DFT results

PtAlSi [F4̄3m]
functional: r2SCAN
incompressibility: 166 GPa

Cu₂ReCl₆ [P3̄1c]
functional: r²SCAN+rVV10
incompressibility: 23 GPa

K₄Mg₂OsNbO₆F₆ [I4/mmm]
functional: r²SCAN+rVV10
incompressibility: 121 GPa

ordered Na₀.₅Li₁.₅HgO₂ [C222]
functional: r2SCAN
incompressibility: 48 GPa

CoCr₃Te₆ [P3̄1c]
functional: r2SCAN
incompressibility: 59 GPa

GdCuZn2Cr8S16 [R3m]
functional: r2SCAN
incompressibility: 91 GPa

ScNiIr₅SnB [Imm2]
functional: r2SCAN
incompressibility: 252 GPa

Mo₂O(PO₄) [I4₁/amd]
functional: r²SCAN+U
incompressibility: 169 GPa

Li₂V(PO₄)F₂ [P2₁/c]
functional: r²SCAN+U
incompressibility: 57 GPa

LiMg₂CoFeS₅ [P1]
functional: r2SCAN
incompressibility: 54 GPa

Ru2IrO6 [P42/mnm]
functional: r2SCAN
incompressibility: 270 GPa

KGd₂Cl₄ [C2/m]
functional: r2SCAN
incompressibility: 31 GPa